DFT results

formula & space group & method & result \\
\hline
MoO$_2$PSr & P4/mmm & PBEsol+DMFT & largest screened d-shell local moment in the paramagnetic phase 0.189 Bohr magnetons; max. instantaneous d moment 1.722 Bohr magnetons; mass enhancement factor 1.151 \\
AlHfNiPd & P$\bar{3}$m1 & PBEsol+DMFT & largest screened d-shell local moment in the paramagnetic phase 0.024 Bohr magnetons; max. instantaneous d moment 1.023 Bohr magnetons; mass enhancement factor 1.050 \\
Rb$_{2}$LiCrI$_{6}$ & P$\bar{3}$m1, no. 164 & PBEsol+DMFT & largest screened d-shell local moment in the paramagnetic phase 3.332 Bohr magnetons; max. instantaneous d moment 3.517 Bohr magnetons \\
Co$_2$Cu$_3$Ni$_2$Pt & Fmmm & PBEsol+DMFT & largest screened d-shell local moment in the paramagnetic phase 1.541 Bohr magnetons; max. instantaneous d moment 1.821 Bohr magnetons \\